Calculated properties

monoclinic hafnia, Sc_Hf–Y_Hf, charge -1, spin 1/2, about C1 symmetry, nucleus: Hf with 7 O at 2.03 to 2.22 Å, 2.22 Å from the atom with the most spin by PBEsol on HSE06 geometries (remark: this charge is never the stable one) -> atomic spin population (Voronoi partitioning) -0.009 electrons